Calculated properties

Formula & Theory & Remark & Result \\
\hline
one Cl guest atom on suspended monolayer graphene with a V2 vacancy in which the 4 rim carbons are replaced by N & HSE06-D3(BJ) on r2SCAN+rVV10 geometries & r2SCAN+rVV10 missed the one such barrier measured; a lower site may be missing; the atom probably desorbs more easily than it passes; partly strain, at r2SCAN+rVV10's lattice constant & activation barrier for migration from the landing site through the 2D layer 3.29 eV \\
one Cs atom on free-standing monolayer 1H-WS2 with a vacancy of one W and all its six S neighbours & r2SCAN+rVV10 & not checked against measurements; the empty opening is metastable; leaving the opening costs more & ΔE‡ for passage through the sheet, relative to the landing site 1.87 eV \\